DFT results

Calculations on the reaction MoO(acac)2* → Mo(acac)2* + O* on Mo(321) (acac: acetylacetonate) with r2SCAN+rVV10//rev-vdW-DF2 (remark: the same calculation in rev-vdW-DF2 missed its lab check) yield a barrier height from the adsorbed reactant to the transition state of 0.51 eV.

Calculations on cyclo[CH2CH2CH2CHCHCH]* → chd* + H* on Ru(10-15) (chd: 1,3-cyclohexadiene) with optB88-vdW//rev-vdW-DF2 (remark: the same calculation in rev-vdW-DF2 missed its lab check) yield a barrier height from the adsorbed reactant to the transition state of 0.30 eV.

With optB88-vdW//rev-vdW-DF2, we obtain for the reaction Rh(C2H4)(Cp)* → Rh(Cp)* + C2H4* on Rh(111) (remark: the same calculation in rev-vdW-DF2 missed its lab check) a barrier height from the adsorbed reactant to the transition state of 0.50 eV.